| crystal | space group | system | theory | result |
|---|---|---|---|---|
| NiV2O6 | P-1 | at 300 K | r2SCAN+U | lattice contribution to the thermal conductivity parallel to a 6.2 W/(m·K); κ_L along b 5.5 W/(m·K); lattice thermal conductivity along the c axis 5.9 W/(m·K) |
| Ba3Sc2MoO9 | P-3m1 | evaluated at temperature T = 300 K | r2SCAN | lattice contribution to the thermal conductivity parallel to a 4.8 W/(m·K); κ_L along b 4.8 W/(m·K); lattice thermal conductivity along the c axis 4.9 W/(m·K) |
| LaYbS3 | Pnma | evaluated at temperature T = 600 K | r2SCAN | lattice contribution to the thermal conductivity parallel to a 1.0 W/(m·K); κ_L along b 0.77 W/(m·K); lattice thermal conductivity along the c axis 0.74 W/(m·K) |
| MnCrVS4 | Cm | at 600 K | r2SCAN | lattice heat conductivity 1.8 W/(m·K); κ_L (isotopically pure) 1.8 W/(m·K); κ_ph with boundary scattering for 100 nm grains 1.5 W/(m·K); lattice thermal diffusivity (D_lat) 0.77 mm²/s; volumetric specific heat at constant volume 2.37 MJ/(m³ K); heat-capacity-weighted anharmonic linewidth (% of frequency) 4.8 |
| Er2OS2 | P21/c | at 600 K | r2SCAN | lattice contribution to the thermal conductivity parallel to a 1.8 W/(m·K); κ_L along b 2.2 W/(m·K); lattice thermal conductivity along the c axis 1.9 W/(m·K) |
| CdSnSb2 | I-42d | evaluated at temperature T = 300 K | r2SCAN+rVV10 | lattice heat conductivity 5.3 W/(m·K); κ_L (isotopically pure) 5.3 W/(m·K); κ_ph with boundary scattering for 100 nm grains 2.3 W/(m·K); lattice thermal diffusivity (D_lat) 4.5 mm²/s; volumetric specific heat at constant volume 1.17 MJ/(m³ K); heat-capacity-weighted anharmonic linewidth (% of frequency) 1.6 |
| CrO(OH) | Pmn21 | at 300 K | r2SCAN+U | lattice heat conductivity 51 W/(m·K); κ_L (isotopically pure) 52 W/(m·K); κ_ph with boundary scattering for 100 nm grains 25 W/(m·K); lattice thermal diffusivity (D_lat) 17 mm²/s; volumetric specific heat at constant volume 2.93 MJ/(m³ K); heat-capacity-weighted anharmonic linewidth (% of frequency) 0.45 |
| technetium dioxide (TcO2) | P21/c | evaluated at temperature T = 300 K | r2SCAN | lattice contribution to the thermal conductivity parallel to a 28 W/(m·K); κ_L along b 36 W/(m·K); lattice thermal conductivity along the c axis 29 W/(m·K) |